Simulation summary

We ran r2SCAN-L on BaGa3Pt (I4mm) (remark: doubtful: it includes the strain energy of another functional's geometry) and found that its ΔH_f is -0.68 eV atom⁻¹.

When Ga8PAs6Sb (Cm) is calculated with hybrid DFT (HSE06), the ΔH_f is -0.42 eV atom⁻¹.

We ran r2SCAN+rVV10 on Cr2Te6Ti (C2/m) (remark: doubtful: it includes the strain energy of another functional's geometry) and found that its ΔH_f is -0.52 eV atom⁻¹.

When La3RhNi2Sn3 (P-62m) is calculated with DFT (r2SCAN), the ΔH_f is -0.74 eV atom⁻¹.

When Zr2Pd3NiAl2 (P3m1) is calculated with DFT (r2SCAN), the ΔH_f is -0.79 eV atom⁻¹.

We ran MS1 on Ag2CdGeSTe3 (Ama2) (remark: doubtful: it includes the strain energy of another functional's geometry) and found that its ΔH_f is -0.18 eV atom⁻¹.

We ran PET-OMat-S (machine-learned potential) on MnPdPt3Zn3 (Pmmm) and found that its ΔH_f is -0.53 eV atom⁻¹.

We ran PET-MAD-S 1.6 (machine-learned potential) on AlCuSSe (Ama2) and found that its ΔH_f is -0.81 eV atom⁻¹.

We ran DFT (PBEsol) on BiBr2CdCl4Rb (C2) and found that its ΔH_f is -1.27 eV atom⁻¹.

When OTi6 (Cmmm) is calculated with SevenNet-l3i5 (machine-learned potential), the ΔH_f is -0.77 eV atom⁻¹.

When Ba4Rh2AgAuN2 (I4/mmm) is calculated with optB88-vdW, the ΔH_f is -0.64 eV atom⁻¹.

When As2Cu2Li3Na (Pm) is calculated with PET-MAD-S 1.6 (machine-learned potential), the ΔH_f is -0.52 eV atom⁻¹.

We ran DFT (LDA) on Pb2SeSn2Te3 (C2/m) (remark: doubtful: it includes the strain energy of another functional's geometry) and found that its ΔH_f is -0.38 eV atom⁻¹.

When CrMnO8Sb2 (Cmmm) is calculated with DFT (PBEsol) (remark: not the ground state), the ΔH_f is -1.59 eV atom⁻¹.

We ran DFT (r2SCAN) on N2NbTa (P3m1) and found that its ΔH_f is -1.28 eV atom⁻¹.

We ran rVV10 on MoSe6W (Amm2) and found that its ΔH_f is 0.02 eV atom⁻¹.

We ran mBEEF on Pt5Rh6Ta (Cmmm) (remark: doubtful: it includes the strain energy of another functional's geometry) and found that its ΔH_f is -0.29 eV atom⁻¹.

When O2S2SnSr2 (C2/m) is calculated with MACE-MPA-0 (machine-learned potential), the ΔH_f is -1.98 eV atom⁻¹.

We ran DFT (PBEsol) on Hf3Ni2Si2Ge2 (Cm) and found that its ΔH_f is -0.73 eV atom⁻¹.

We ran rMS-RPBEl on SSe3Si2 (Cm) (remark: doubtful: it includes the strain energy of another functional's geometry) and found that its ΔH_f is -0.47 eV atom⁻¹.

We ran DFT (PBEsol) on AgK2Rb3Sb2 (R-3m) and found that its ΔH_f is -0.39 eV atom⁻¹.

When HgPb2S3 (C2/m) is calculated with PET-OMAD-S (machine-learned potential), the ΔH_f is -0.39 eV atom⁻¹.

We ran rMS-RPBEl on In2PSb (I-42d) (remark: doubtful: it includes the strain energy of another functional's geometry) and found that its ΔH_f is -0.13 eV atom⁻¹.

When Ag3Al4Ni5Ti4 (P-43m) is calculated with DFT (r2SCAN), the ΔH_f is -0.37 eV atom⁻¹.

When HfN8Ti6Zr (Fmmm) is calculated with DFT (PBEsol), the ΔH_f is -1.92 eV atom⁻¹.

When HfNi2Te3 (C2/m) is calculated with DFT (r2SCAN), the ΔH_f is -0.50 eV atom⁻¹.

We ran DFT (LDA) on CuGaZn3 (Cmcm) (remark: doubtful: it includes the strain energy of another functional's geometry) and found that its ΔH_f is -0.02 eV atom⁻¹.

We ran DFT (LDA) on Rh5Ru7 (P-6m2) (remark: doubtful: it includes the strain energy of another functional's geometry) and found that its ΔH_f is 0.01 eV atom⁻¹.

We ran PET-OMAD-S (machine-learned potential) on Sb7PS12 (Pm) (remark: doubtful: it includes the strain energy of another functional's geometry) and found that its ΔH_f is -0.25 eV atom⁻¹.

When Br6CsLiTe (P312) is calculated with BLYP+D3(BJ), the ΔH_f is -1.37 eV atom⁻¹.

When Al6CoCu2Ru (P3m1) is calculated with BLYP (remark: doubtful: it includes the strain energy of another functional's geometry), the ΔH_f is -0.47 eV atom⁻¹.

We ran SOGGA on GeInTe3 (P2_1/m) (remark: doubtful: it includes the strain energy of another functional's geometry) and found that its ΔH_f is -0.10 eV atom⁻¹.